{"compound": "[Mo(OH)4(H2O)2](aq) + C2H5NO2 ⇌ [Mo(C2H4NO2)(OH)3(H2O)](aq) + 2 H2O", "system": "ligand, in any protonation state: glycinate", "method": "r2SCAN-D4/SMD//B3LYP-D4 with no outer waters", "remark": "not checked against measurements, and ωB97M-V/SMD's mean absolute error on binding constants is 9.3 log units", "decadic logarithm of Keq at 25 °C": 7.9}
{"compound": "reaction of [Hf(OH)6]²⁻ with C2H6O2 in water to give [Hf(C2H5O2)(OH)5]²⁻ and H2O", "system": "ligand, in any protonation state: ethylene glycol", "method": "LC-ωPBE-D3(BJ)/SMD//B3LYP-D4 with no outer waters", "remark": "not checked against measurements, and ωB97M-V/SMD's mean absolute error on binding constants is 9.3 log units", "decadic logarithm of Keq at 25 °C": 0.8}
{"compound": "the aqueous equilibrium [Zr(OH)2(H2O)6]²⁺ + C2H5NO2 ⇌ [Zr(C2H4NO2)(OH)(H2O)4]²⁺ + 3 H2O", "system": "ligand, in any protonation state: acetohydroxamate", "method": "ωB97M-V/C-PCM//B3LYP-D4 with no outer waters", "remark": "not checked against measurements, and ωB97M-V/SMD's mean absolute error on binding constants is 9.3 log units", "decadic logarithm of Keq at 25 °C": 12.3}
{"compound": "the aqueous equilibrium [TaOF2(OH)2(H2O)]⁻ + HF ⇌ [TaOF3(OH)(H2O)]⁻ + H2O", "method": "ωB97M-V/SMD//B3LYP-D4 with 12 explicit outer waters", "remark": "not checked against measurements, and ωB97M-V/SMD's mean absolute error on binding constants is 2.5 log units", "decadic logarithm of Keq at 25 °C": 6.5, "standard free energy of reaction (ΔG°_r, 25 °C) [kJ mol⁻¹]": -36.9}
{"compound": "the aqueous equilibrium [WO(OH)3(H2O)2] + C6H8O7 ⇌ [WO(C6H6O7)(OH)(H2O)] + 3 H2O", "system": "ligand, in any protonation state: citrate", "method": "ωB97M-V/C-PCM//B3LYP-D4 with no outer waters", "remark": "not checked against measurements, and ωB97M-V/SMD's mean absolute error on binding constants is 9.3 log units", "decadic logarithm of Keq at 25 °C": 6.8}